First-principles data

Sr2CuF6 [#64] by r²SCAN => energy offset ΔE to the next same-spin valence band 0.00 eV, energy spacing ΔE between the α- and β-spin valence-band tops 0.02 eV
C10H10Cu2O12 [#14] by r2SCAN+rVV10 => energy offset ΔE to the next same-spin valence band 0.00 eV
Mg4FeO5 [P-1] by r2SCAN+U => energy offset ΔE to the next same-spin valence band 0.78 eV
Mg2MnI6 [#162] by r2SCAN+U+rVV10 => energy offset ΔE to the next same-spin valence band 0.00 eV